silicon (Fd-3m), ordered alloy with Sn substituting for 1 of 16 Si atoms, Si15Sn (F-43m), uncharged cell, pure shear stress on (111) along [11-2], other stresses zero by PBEsol -> Cauchy shear stress τ under 21% shear deformation 5.58 GPa, Cauchy shear stress τ under 24.5% shear deformation 5.82 GPa, Cauchy shear stress τ under 28% shear deformation 5.93 GPa, Cauchy shear stress τ under 29.8% shear deformation 5.85 GPa, Cauchy shear stress τ under 31.5% shear deformation 5.69 GPa